DFT results

L10 NiFe in P4/mmm, at 5 GPa by SevenNet-l3i5 (machine-learned potential) -> lowest optical-branch frequency at the BZ center (negative for an imaginary mode) 198.8 cm-1
Ga in Cmce, -3.6% biaxial strain in the (001) plane, other dimensions held by SevenNet-0 (machine-learned potential) (remark: doubtful: it relaxed to a cell whose proportions differ from the given one's by over 8%) -> lowest optical-branch frequency at the BZ center (negative for an imaginary mode) 61.56 cm-1